DFT results

r²SCAN predicts that AsBe₂H₂Na (space group P2₁/m) has a calculated least direct gap slope with log volume of -3.32 eV and a hydrostatic bulk modulus of 22.5 GPa.